Y-Cu-Ga compound Y2Cu2Ga3 [C2/m, monoclinic]
functional: DFT (r2SCAN)
gallium 4p occupation number per atom: 2.5
occupied Ga 4p band centre relative to E_F: -2.89 eV

mercury zirconium selenide (HgZrSe2) [R-3m, rhombohedral]
functional: r2SCAN+rVV10
mercury 5d occupation number per atom: 10
band center ε_5d − E_VBM of occupied Hg states: -5.01 eV
zirconium 4d occupation number per atom: 2.7
selenium 4p occupation number per atom: 4.5
band center ε_4p − E_VBM of occupied Se states: -2.77 eV

lanthanum platinum silicide (La2Pt3Si5) [Ibam, orthorhombic]
functional: DFT (r2SCAN)
lanthanum 5d occupation number per atom: 2.3
occupied La 5d band centre relative to E_F: -3.28 eV
lanthanum 4f occupation number per atom: 0.2
occupied La 4f band centre relative to E_F: -2.31 eV
platinum 5d occupation number per atom: 8.9
occupied Pt 5d band centre relative to E_F: -4.61 eV

cesium magnesium bromide (Cs2MgBr4) [I4/mmm, tetragonal]
functional: r2SCAN+rVV10
cesium 5p occupation number per atom: 6.0
band center ε_5p − E_VBM of occupied Cs states: -6.47 eV
bromine 4p occupation number per atom: 5.8
band center ε_4p − E_VBM of occupied Br states: -1.05 eV

barium palladium germanide (Ba3Pd4Ge2) [C2/m, monoclinic]
functional: DFT (r2SCAN)
barium 5p occupation number per atom: 6.0
occupied Ba 5p band centre relative to E_F: -13.95 eV
palladium 4d occupation number per atom: 9.5
occupied Pd 4d band centre relative to E_F: -3.00 eV
germanium 4s occupation number per atom: 1.6
occupied Ge 4s band centre relative to E_F: -8.51 eV

C5H8CuO5 [P21/c]
functional: r2SCAN+rVV10
copper 3d occupation number per atom: 9.2
band center ε_3d − E_VBM of occupied Cu states: -1.83 eV
hydrogen 1s occupation number per atom: 0.6
band center ε_1s − E_VBM of occupied H states: -5.13 eV
carbon 2p occupation number per atom: 2.5
band center ε_2p − E_VBM of occupied C states: -5.03 eV

magnesium cobalt boride (MgCo4B4) [P4_2/nmc, tetragonal]
functional: DFT (r2SCAN)
cobalt 3d occupation number per atom: 7.9
occupied Co 3d band centre relative to E_F: -2.48 eV
boron 2p occupation number per atom: 2.7
occupied B 2p band centre relative to E_F: -5.00 eV

cesium calcium gallium sulfide (CsCaGaS3) [Cmcm, orthorhombic]
functional: r2SCAN+rVV10
cesium 5p occupation number per atom: 6.0
band center ε_5p − E_VBM of occupied Cs states: -7.60 eV
gallium 4s occupation number per atom: 1.0
band center ε_4s − E_VBM of occupied Ga states: -7.13 eV
gallium 4p occupation number per atom: 1.8
sulfur 3p occupation number per atom: 5.0

yttrium germanide (Y5Ge3) [P6_3/mcm, hexagonal]
functional: DFT (r2SCAN)
yttrium 4d occupation number per atom: 2.0
occupied Y 4d band centre relative to E_F: -1.88 eV
germanium 4s occupation number per atom: 1.4
occupied Ge 4s band centre relative to E_F: -8.41 eV
germanium 4p occupation number per atom: 3.2
occupied Ge 4p band centre relative to E_F: -2.19 eV

calcium cobalt nickel arsenide (CaCoNiAs2) [I-4m2, tetragonal]
functional: DFT (r2SCAN)
arsenic 4p occupation number per atom: 4.0
occupied As 4p band centre relative to E_F: -4.49 eV

Ba-Au-In compound BaAu5In2 [Immm, orthorhombic]
functional: DFT (r2SCAN)
barium 5p occupation number per atom: 6.0
occupied Ba 5p band centre relative to E_F: -13.67 eV
gold 5d occupation number per atom: 9.7
occupied Au 5d band centre relative to E_F: -4.41 eV
indium 5s occupation number per atom: 1.5
occupied In 5s band centre relative to E_F: -5.59 eV

CuMg6CoO8 [P4/mmm]
functional: r2SCAN+U
copper 3d occupation number per atom: 9.3
occupied Cu 3d band centre relative to E_F: -2.74 eV
cobalt 3d occupation number per atom: 7.2
occupied Co 3d band centre relative to E_F: -4.01 eV
oxygen 2p occupation number per atom: 5.4
occupied O 2p band centre relative to E_F: -4.34 eV